DFT results

Compound, Space group, System, Method, Result
RuV7, I4/mmm, "(100) facet, 8.4 Å film", HSE06, electronic density of states near the Fermi level (within about 0.2 eV) 0.772 states/eV per atom
In3Cu2Co2Sb3, P3m1, "(11-20) surface, 6.2 Å film", PBEsol, electronic density of states near the Fermi level (within about 0.2 eV) 0.494 states/eV per atom
Pt2FeTa, I4/mmm, "(100) facet, 5.7 Å film", HISS, electronic density of states near the Fermi level (within about 0.2 eV) 0.378 states/eV per atom; spin polarisation of the electronic states near the Fermi level 6.27 %; maximum atom-resolved spin moment 3.643 μ_B
ZnScMg2, P4mm, "(110) facet, 13.3 Å film", r2SCAN-L, electronic density of states near the Fermi level (within about 0.2 eV) 0.766 states/eV per atom
Zn3Cu2Ni, P4/mmm, "(110) facet, 7.6 Å film", r2SCAN, electronic density of states near the Fermi level (within about 0.2 eV) 0.415 states/eV per atom
Si3C, Cmcm, "(001) facet, 6.6 Å film", HSE06, electronic density of states near the Fermi level (within about 0.2 eV) 0.408 states/eV per atom
Zr2Zn3, Cmcm, -, vdW-DF3-opt2, electronic density of states near the Fermi level (within about 0.2 eV) 1.006 states/eV per atom
Zr2ScMg, -, "(110)-oriented slab, about 9 Å thick, with Cd for the outermost Mg", vdW-DF2, electronic density of states near the Fermi level (within about 0.2 eV) 1.373 states/eV per atom